Calculated properties

When an O atom (neighbours Ga at 1.83 Å (which has 4 O), Zn at 1.94 Å (4 O), In at 2.08 Å (4 O)) in InGaZnO$_4$ (amorphous, low density, 4.75 g/cm³) (defect-free quenched configuration #4, spectral broadening 1 eV, measured ZnO peak used as the energy calibration standard) is calculated with r2SCAN with a full core hole (remark: such values missed their lab check; a learned potential made the glass), the leading-edge position of the O K-edge XAS at σ$_{abs}$ = 0.25 Mb is 531.95 eV, the O K-edge XAS centroid (528–548 eV) is 538.72 eV, the X-ray absorption peak energy E$_p$ (O K edge, 1st of 3 peaks) is 535.8 eV, the photon energy of O K-edge absorption peak 2 of 3 is 538.8 eV and the energy position of peak 3 of 3 in the O K-edge absorption spectrum is 544.8 eV.